Calculations on NbCrW (P-4m2) with PET-OMat-S (machine-learned potential) yield a heat of formation of 0.07 eV atom⁻¹.